Simulation summary

At the LDA level, Nb6IrRh (space group Pm-3, #200) shows a mean atomic volume of 16.4 A^3/atom.
At the HSE06 level, LaPtGe3 (space group I4mm, #107) (uniaxially strained by -1.5% along [001]) shows a mean atomic volume of 20.0 A^3/atom.
According to HSE06, CsRbZn2I6 (space group Cm) has a density of 3.788 g/cm³, an average distance from each atom to its closest neighbor of 2.858 angstrom, a cell length a of 16.52 angstrom, a lattice parameter b of 8.452 angstrom, a cell length c of 6.976 angstrom and a β angle of the conventional unit cell of 90.06 deg.
At the TASK level, Ba2AlBiO6 (space group Fm-3m, #225) shows a calculated band gap Eg of 0.96 eV.